First-principles data

Ti(C₆H₆)* dissociation to Ti* + C₆H₆* over Si/Ti-terminated Ti₅Si₃(0001) by r2SCAN+rVV10//rev-vdW-DF2 (remark: the same calculation in rev-vdW-DF2 missed its lab check; run without spin, with rev-vdW-DF2's change with spin added; the program warned about an electronic state) → E_a from the adsorbed reactant 1.08 eV